Calculated properties

## SrCaRu2O6 (space group I-42m), +1% uniaxial strain along [100]
DFT (LDA) results
density of states within about 0.2 eV of the Fermi level: 0.823 states/eV per atom
energy relative to the unstrained cell: 0.326 meV/atom
uniaxial stress, positive in tension: 1.332 GPa

## MoNi (space group P4/mmm, #123), +1.6% biaxial strain parallel to (001), zero out-of-plane strain
DFT (r2SCAN) results
density of states within about 0.2 eV of the Fermi level: 1.008 states/eV per atom
mean Fermi velocity: 3.944 10⁵ m/s
energy relative to the unstrained cell: 10.66 meV/atom
mean in-plane stress, positive in tension: 8.510 GPa

## NdZn2Si2 (space group I4/mmm, #139), external pressure of 8 GPa
DFT (LDA) results
density of states within about 0.2 eV of the Fermi level: 2.427 states/eV per atom
spin polarisation near the Fermi level: 82.06 %
largest spin moment on one atom: 3.238 μB

## NbRuC (space group P-62m, #189)
BLYP results
density of states within about 0.2 eV of the Fermi level: 0.587 states/eV per atom

## Ni6BSi2 (space group P-62m, #189), biaxial ε∥ = -0.5%, (0001) plane
rSCAN results
density of states within about 0.2 eV of the Fermi level: 0.427 states/eV per atom

## WMoSe6 (space group P4mm)
DFT-PBE results
remark: doubtful
density of states within about 0.2 eV of the Fermi level: 0.341 states/eV per atom

## RuCo2Cu (space group C2/m, #12), uniaxial strain ∥ [010]: +3.6%
DFT (LDA) results
remark: not the ground state
density of states within about 0.2 eV of the Fermi level: 1.523 states/eV per atom
mean Fermi velocity: 2.122 10⁵ m/s
spin polarisation near the Fermi level: -10.69 %
largest spin moment on one atom: 0.827 μB

## cubic perovskite SrNbO3 (space group Pm-3m, #221), biaxial ε∥ = -0.5%, (001) plane
WC results
remark: doubtful
density of states within about 0.2 eV of the Fermi level: 0.235 states/eV per atom